Simulation summary

Q: What does CCSD(T)//ωB97X-D3(BJ) give for gaseous TaMe (name: methyltantalum) (remark: not checked against measurements)?
A: The IP_vert is 7.00 eV, the ionization energy (adiabatic) is 6.99 eV, the vertical EA is 0.54 eV, the EA_adiab is 0.63 eV and the vertical detachment energy of the anion is 0.68 eV.

Task: estimate the ωB97X-D3(BJ) result for the gas-phase oxidative addition Cu(hfac) + H2 → CuH2(hfac) (hfac: hexafluoroacetylacetonate).
Answer: q_Hirshfeld(Cu) in the first reactant 0.47 e, d(H–H) of the reacting bond in the second reactant 0.76 angstrom and H-H Mayer bond order (reacting bond, second reactant) 1.00

Task: estimate the r2SCAN molecular dynamics result for one impact of a neutral 5 eV Cl atom on bare W(110) surface (0° off normal, aimed 0.1 Å from the uppermost W, initial line of flight 0.10 Å from top W and 1.48 Å from W at depth 2.1 Å, T_sub = 0 K) (remark: one trajectory, not a mean).
Answer: kinetic energy of the remaining atoms at the end of the simulation (131 fs) 0.78 eV, final ΔE_pot (t = 131 fs) 1.81 eV and energy extracted by the damping forces emulating the rest of the solid over the whole 131 fs run 0.02 eV

Task: estimate the DFT (r2SCAN) result for Be_Ga substitutional defect at a 30° Shockley partial with Ga core in cubic GaAs (gallium monoarsenide) in F-43m (Burgers vector 1/6⟨112⟩, line along ⟨110⟩, glide plane (111), core structure: glide set, with its core atoms paired along the line, one defect per 16.0 Å of line) (remark: not checked against measurements; includes the potential of a charged line, which depends on the cell).
Answer: Fermi level above the bulk VBM at which the defect at the core changes between charge states +1 and -1 0.60 eV

Q: What does hybrid DFT (HSE06) give for Li at the In position (Li_In) in cubic indium sesquioxide (most stable geometry for each charge state) (remark: not checked against measurements)?
A: The lowest principal value of the force dipole tensor at defect charge q = 0 (positive when it dilates the crystal) is -9.3 eV, the intermediate eigenvalue of the elastic dipole tensor in charge state 0 (positive for lattice expansion) is -1.6 eV and the P_1 in the 0 charge state (elastic dipole principal values ordered P_1 ≥ P_2 ≥ P_3, positive for dilatation of the crystal) is 1.9 eV.

Task: estimate the vdW-DF2 result for AlMe3 adsorbed on Co(0001), with a full layer of H in fcc hollows (adsorbed without dissociation, 1.19/nm²) (remark: not checked against measurements).
Answer: binding energy relative to ½ Al2Me6(g) (negative = more stable than the free dimer) -0.25 eV

Q: What does PBE0-D3(BJ) on r2SCAN+rVV10 geometries give for the reaction Al-N + H2 → Al-H + H-N of one molecule with one Al-N bond in AlN in the amorphous state (at one 1.79 Å bond selected for low product energy, attacked Al coordinated by 4 N, leaving N by 3 Al, Al–N–Al angles of 107° and 136° to the breaking bond) (remark: not checked against measurements; a learned potential made the glass; the search is unsure in glasses with a metal)?
A: The initial-state energy (molecule next to the bond) referenced to the free gas and the bare glass is 1.01 eV.

Task: estimate the DFT (r2SCAN) result for an H atom (of a hydroxyl; nearest O at 0.999 and 1.62 Å; its O has Ga at 1.89 Å (which has 4 O), Ga at 2.19 Å (5 O)) at an O vacancy holding two H (charge +2; as one H on metal and a hydroxyl; the missing O was bonded to 1 In, 2 Ga and 1 Zn; nearest metals Ga at 1.7 Å, Ga at 2.2 Å, In at 2.4 Å, Zn at 2.5 Å and Zn at 3.6 Å) in a-InGaZnO (In:Ga:Zn = 1:2:1) (remark: such values missed their lab check, which had only other elements; a learned potential made the glass).
Answer: ²H QCC (C_Q) 0.192 MHz and EFG asymmetry parameter η 0.13

Q: What does optB88-vdW//rev-vdW-DF2 give for SiFI3/PtSi(011), Si-terminated, axes b < a < c (remark: the same calculation in rev-vdW-DF2 missed its lab check on binding energies; a pose with a barely broken bond is lower; some starts fell apart, so it may be short-lived)?
A: The adsorption Gibbs free energy ΔG_ads(T, p) at T = 200 °C and p = 10 Pa, harmonic approximation is 0.58 eV, the adsorption Gibbs free energy ΔG_ads(T, p) at T = 300 °C and p = 10 Pa, harmonic approximation is 0.85 eV and the adsorption Gibbs free energy ΔG_ads(T, p) at T = 400 °C and p = 10 Pa, harmonic approximation is 1.11 eV.

Q: What does scalar-relativistic PBE0 give for an isolated Sn⁰–Te⁰ atom pair (lowest-energy state found, with respect to the isolated atoms) (remark: not checked against measurements)?
A: The V(r = 1.4 Å) is 53.12 eV, the V(r = 1.5 Å) is 34.74 eV, the V(r = 1.6 Å) is 22.22 eV, the V(r = 1.8 Å) is 7.497 eV, the V(r = 2 Å) is 0.420 eV and the V(r = 2.2 Å) is -2.746 eV.

Q: What does ωB97M-V//ωB97X-D3(BJ) give for the gas-phase dissociation ZrCl4(NCMe)⁻ (in loosely held pieces) → ZrCl3(NCMe) + Cl⁻ (NCMe: acetonitrile) (remark: not checked against measurements)?
A: The D(0 K) is 2.43 eV.

Task: estimate the r2SCAN molecular dynamics result for the recoil ejection of H from the surface of α-cristobalite SiO2(101) with 4.9 OCH3 per nm² (PKA: outermost H with 1 H–C bond to the surface, direction: outward normal, cell: 1.63 nm², temperature: 0 K) (remark: not checked against measurements).
Answer: E_th for recoil ejection 4.83 eV and threshold recoil energy divided by the unrelaxed removal energy 1.04